Simulation summary

HfSiO4 (I41/amd), Ti on Hf's site next to a vacancy of Si, in its lowest form at each charge | HSE06 (remark: the supercell may bias an open shell's anisotropy; not checked against measurements) | dE_f/dε_∥ ((001) biaxial strain, tension positive, charge state -1, EF = E_VBM) -3 meV/% | strain derivative of the defect formation energy for uniaxial stress along [100] (tensile strain positive), charge state -1, EF at the VBM, minimum over defect orientations -30 meV/% | maximum strain derivative of the defect formation energy over orientations, uniaxial tension along [100], charge state -1, Fermi level at the VBM 27 meV/%
interstitial O near the interface of SiO2 on the polar faces of Al0.25Ga0.75N, 0.3 Å into the amorphous SiO2 from interface 2, the N face, (000-1), of Al0.25Ga0.75N against SiO2, bonded to 1 Ga + 1 O + 1 Si at charge +2, bonded to 1 Ga + 1 Si at charge -2 | HSE06 (remark: one site in one model; the defect moves or rebonds away from this site; this method missed its lab check) | 17O isotropic hyperfine interaction at the main spin-bearing atom, charge state +1 -66.0 MHz
ruthenium monosilicide (Pm-3m), vacancy-mediated migration of nickel, Si-substitutional, in a pair with V_Si, rich limits at Δμi = 0 or zero vacancy formation energy, whichever is reached first, without other compounds | RPBE on r2SCAN geometries (remark: the same calculation in r2SCAN missed its lab check; may not be converged with the cell's size; diffusion in real samples may be far faster) | activation energy of diffusion with equilibrium vacancies, Ru-rich 2.75 eV | activation energy of diffusion with equilibrium vacancies, Si-rich 3.22 eV
HfO2/SiO2 on Si0.75Ge0.25(001) strained to Si, O atom (bonded to 1 H at 0.98 Å, 1 Si at 1.70 Å and 1 Hf at 2.19 Å; bonded to the added H; 2.3 Å into the amorphous SiO2 from the SiO2/HfO2 interface nearest the channel's lower face) at interstitial H (charge +1; 2.8 Å into the amorphous SiO2 from the SiO2/HfO2 interface nearest the channel's lower face) in a stack | PBEsol ΔSCF on HSE06 geometries (remark: atoms' shifts narrowly missed their lab check; one small model of the interface; the alloy is an ordered stand-in) | O 1s binding energy shift with respect to the same atom without the defect 2.85 eV | O 1s core-level shift in the initial-state approximation, with respect to the same atom in the absence of the defect 2.23 eV | O 1s ΔBE, final-state part (with defect minus without, same atom) 0.62 eV
amorphous In-Zn-O with In:Zn = 1:3, O atom (bonded to 1 In and 3 Zn; 3.87 Å from the defect) at interstitial H (charge +1; as a hydroxyl; nearest metals Zn at 2.4 Å, Zn at 2.5 Å, Zn at 2.7 Å, In at 2.8 Å and Zn at 3.0 Å) | r²SCAN (remark: not checked against measurements; a learned potential made the glass; without the cell's charged background, about 0.2 eV higher per unit of positive charge; with the core hole its sign may differ) | O 1s binding energy shift without final-state effects, relative to the O average in the defect-free film 0.70 eV | initial-state contribution to the O 1s binding energy shift, referenced to the same atom with no defect present 0.19 eV
HfO2 (Pca21), C on O's site next to Si on Hf's site, charge +1, spin 1/2, on the O site with 4 Hf at a mean 2.18 Å, about C1 symmetry, nucleus: Hf with 7 O at 2.03 to 2.27 Å, 3.47 Å from the atom with the most spin | PBEsol on HSE06 geometries (remark: the electron may be partly the host's own) | net spin within the atom's Voronoi cell 0.012 electrons
sphalerite-type AlN with Mg and W occupying 6.25% and 2.08% of the cation sublattice, respectively, cell and ions relaxed to zero stress, single Al44Mg3WN48 SQS cell | r²SCAN (remark: not checked against measurements) | lattice parameter a 4.399 Å
surface step Al(CH3)3* → Al(CH3)2* + CH3* on Al-terminated ZrAl3(110) with the D0₂₃ structure | harmonic transition-state theory on RPBE//rev-vdW-DF2 (remark: it probably has a faster way to split; further bonds break past the saddle) | log10 of the forward rate constant in s⁻¹ at 200 °C 12.7 | log10 of the forward rate constant in s⁻¹ at 300 °C 12.7 | log10 of the forward rate constant in s⁻¹ at 400 °C 12.7 | common logarithm of the rate constant of the back reaction in s⁻¹ per site, at 300 °C and unit coverages 10.4 | log₁₀ of the surface reaction probability per collision from the gas phase at 300 °C -3.0
the reaction CH2CH(O)CCH* + O* → CHCCH(CH)O* + OH* on Rh(100) | harmonic transition-state theory on rev-vdW-DF2 (remark: this method missed its lab check on barriers) | log10 of the forward rate constant in site⁻¹ s⁻¹ at 200 °C and unit coverages 2.8 | log10 of the forward rate constant in site⁻¹ s⁻¹ at 300 °C and unit coverages 4.5 | log10 of the forward rate constant in site⁻¹ s⁻¹ at 400 °C and unit coverages 5.7 | common logarithm of the rate constant of the back reaction in s⁻¹ per site, at 300 °C and unit coverages 4.2
non-crystalline InGaZnO4 formed by cooling at 3 kelvin per picosecond, Ga atom (bonded to 5 O; 3.00 Å from the defect) at an O vacancy holding one H (charge -1; as H on metal; the missing O was bonded to 2 Ga and 2 Zn; nearest metals Ga at 1.6 Å, Zn at 1.7 Å, Zn at 2.0 Å, Ga at 2.5 Å and Zn at 3.4 Å) | HSE06 on r2SCAN geometries (remark: such values missed their lab check; a learned potential made the glass; it may ionize in a larger cell; metals trap two of the electrons, and in HSE06 such forms are almost never as stable as charge +1) | C_Q(⁷¹Ga) -16.3 MHz
amorphous In-Ga-O with In:Ga = 3:1, In atom (bonded to 6 O; 2.68 Å from the defect) at interstitial H (charge -1; as a hydroxyl; nearest metals In at 2.6 Å, In at 2.6 Å, In at 2.7 Å, In at 2.7 Å and In at 3.1 Å) | r²SCAN (remark: such values missed their lab check, which had only other elements; a learned potential made the glass; metals trap two of the electrons, and in HSE06 such forms are almost never as stable as charge +1; includes a lasting rearrangement of the glass) | QCC C_Q for In-115 213 MHz | η (EFG) 0.58
interstitial H in a non-crystalline In-Ga-Zn mixed oxide (In:Ga:Zn = 1:4:1 by moles of metal), number of atoms: 174, sample index: 2 | HISS + transition-state theory with r2SCAN prefactors (remark: a learned potential made the glass; the activation energy is too high, to judge by measurements) | common logarithm of the defect's diffusion coefficient in cm² s⁻¹, charge state +1, 100 °C -22.7
amorphous CaMgSi2O6, reaction Mg-O + HF → Mg-F + H-O of one molecule with one Mg-O bond, at one 1.92 Å bond picked as typical, with the attacked Mg bonded to 4 O, and the leaving O to 1 Si, 1 Mg and 1 Ca at angles of 128° and 133° to the bond | r2SCAN on r2SCAN+rVV10 geometries (remark: the same calculation in r2SCAN+rVV10 missed its lab check on reaction energies; a learned potential made the glass; other bonds change too; the search is unsure in glasses with a metal; the molecule falls apart with no barrier; the attacked bond doesn't fully break) | ΔrE relative to the infinitely separated molecule and glass, negative if exoergic -0.28 eV
gaseous PH2(NiPr2), name: (diisopropylamino)phosphine | ωB97M-V//ωB97X-D3(BJ) | N 2p component of the MO emptied upon vertical ionization 68 % | C 2p component of the MO emptied upon vertical ionization 15 % | H 1s component of the MO emptied upon vertical ionization 12 % | root-mean-square orbital radius r_rms of the electron removed by vertical ionization 1.7 Å
trimolybdenum silicide (Pm-3n), interstitial chlorine diffusion | r²SCAN (remark: not checked against measurements; one hop wasn't confirmed by a DFT saddle, so a barrier may be higher) | activation barrier for 3D migration neglecting zero-point vibrational energy 0.29 eV | zero-point-corrected energy barrier to three-dimensional migration 0.28 eV
molybdenum disilicide (I4/mmm), one extra Mg atom, on a Si site, having kicked out the Si atom | r²SCAN | Mg site moment, m(Mg) 0 μ_B | defect relaxation volume 23.5 Å3 | closest Mg-Si contact 2.60 Å | closest Mg-Mo contact 2.67 Å